First-principles data

According to OFR2, cubic Ni$_{4}$N (tetranickel nitride) (Pm$\bar{3}$m) (-2.4% biaxial strain in the (001) plane) has a net spin moment of 0.25 μB/atom.